First-principles data

crystal  symmetry  case  theory  remark  mean atomic volume [Å³/atom]
AlGa4In2S12Sc  #1  -  MACE-MPA-0 (machine-learned potential)  doubtful: it relaxed to a cell whose proportions differ from the given one's by over 8%  21.9
Co2Cu7Fe3  #115  -  MACE-MPA-0 (machine-learned potential)  -  11.9
Pb3Ta2O8  C2  -  DFT-r2SCAN  -  15.3
NaLaTi2O6  P4/mmm  -  MACE-MPA-0 (machine-learned potential)  -  12.0
Si8Ti3W  #38  +2% axial strain in the [100] direction  PET-OMAD-S (machine-learned potential)  -  13.9
ordered NiGe0.5Si0.5  #31  +2% axial strain in the [010] direction  DFT-PBEsol  -  12.5
ordered YSc0.5In0.5N2  #160  biaxially strained by -0.5% in the (11-20) plane  PET-OMat-S (machine-learned potential)  -  13.4
BiCuO2  #99  at p = 4 GPa  MACE-MPA-0 (machine-learned potential)  -  14.0